Compound	Case	Method	Remark	¹⁷O QCC (C_Q) [MHz]	Electric field gradient asymmetry parameter
reduced-density amorphous InGaZnO4 (ρ = 4.75 g cm⁻³)	O atom (bonded to 1 In and 2 Ga; 2.89 Å from the defect) at an O vacancy holding two H (charge +2; as one H on metal and a hydroxyl; the missing O was bonded to 1 In, 1 Ga and 1 Zn; nearest metals Ga at 1.8 Å, In at 2.1 Å, Zn at 2.6 Å, Ga at 3.1 Å and Zn at 3.8 Å)	r2SCAN meta-GGA	such values missed their lab check; a learned potential made the glass	5.55	0.27